DFT results

HSE06 predicts that a Re_Cd center in Cu2CdGeTe4 (space group I-42m) (substituted fraction x = 1/4) (remark: doubtful: it includes the strain energy of another functional's geometry) has a substitution energy of 4.0 eV. r²SCAN predicts that a V_Na× center in Na2ThAs2 (space group P-3m1) (45-atom supercell) has an average nearest-neighbor outward relaxation at the defect site of -0.084 Å and a maximum host-atom displacement of 0.302 Å. r²SCAN predicts that Mg4Pd5Au(110) surface (space group P4/mmm) (film 9.1 angstroms in thickness) (remark: doubtful) has an electronic density of states near the Fermi level (within about 0.2 eV) of 0.355 states/eV per atom. HSE06 gives a nanosheet of PtOF2 an IP of 10.4 eV. vdW-DF-cx gives NbNiSi(001) surface (space group Pnma) (film 7.0 angstroms in thickness) an electronic density of states near the Fermi level (within about 0.2 eV) of 0.969 states/eV per atom. r²SCAN predicts that InAlPSb(001) surface (space group P2_1/m) (film 9.7 angstroms in thickness) has a specific surface energy of 0.3 J/m2. PBEsol predicts that a N_i× center in Nb2Ge (space group I4/mcm) (Nb-rich environment, 24 atoms per supercell) has a formation energy of -0.9 eV. LDA predicts that Ta2Cr2MoFe (space group C2/m) (remark: doubtful: it includes the strain energy of another functional's geometry) has an E_f of -0.1 eV per atom. r²SCAN gives a Sn_i× center in ZrSnS3Se (space group Pmn2_1) (24-atom supercell) a computed electronic gap between occupied and empty levels of 0.000 eV. PBEsol gives Au3Sb2 (space group P-3m1) an E_f of 0.0 eV per atom. PET-MAD-S 1.6 (machine-learned potential) gives the (001) surface of RaTe (space group Fm-3m) (10.7 Å film) a specific surface energy of 0.3 J/m2. optB88-vdW gives a Ru_Y center in YB6 (space group Pm-3m) (substituted fraction x = 1/8) (remark: doubtful: it includes the strain energy of another functional's geometry) a substitution energy of 4.9 eV. r2SCAN0 predicts that Si substituting for Zn in ZnSnSb2 (space group I-42d) (1 in 8) has a maximum local spin moment of 0.012 μ_B. PBEsol+D3(BJ) gives Cs3Cl2Br(11-20) surface (space group P-3m1) (film 12.4 angstroms in thickness) an electron affinity χ of 0.7 eV. PBEsol gives HfGeO4 (space group I41/amd) a C33 of 463.9 GPa, a C44 of 92.22 GPa, a maximum zone-centre phonon frequency ω_max of the modelled cell of 896.9 cm-1, a ν_VRH of 0.315, a polycrystalline longitudinal sound velocity of 6.686 km/s and a polycrystalline shear wave velocity of 3.475 km/s. MGGAC predicts that cubic Mg2Ge(110) surface (film 11.2 angstroms in thickness) has an electron affinity χ of 3.3 eV.